First-principles data

Q: What does DFT-PBEsol give for RP Ca₃Ti₂O₇ ((001) film at +2% biaxial strain, space group Cmc21, the ideal Ruddlesden-Popper cell's axes a ≤ b) (remark: not checked against measurements; the cell is polar, so this may be a frozen ferroelectric's response)?
A: The ionic contribution to the polarization based on formal charges is 24.1 μC/cm².